Computed values

Within PBEsol, Ga substituting for B in HfB12 [Fm-3m] (2.08% Ga) is found to have an electronic density of states near the Fermi level (within about 0.4 eV) of 0.117 states/eV per atom.

Within PET-OMat-S (machine-learned potential), Pd$_{\mathrm{Pt}}$ (site 3 of 4) in tetragonal HfPt$_9$Zn$_2$ [P4/mmm] (substituted fraction x = 1/18) is found to have a substitution energy of 0.01 eV.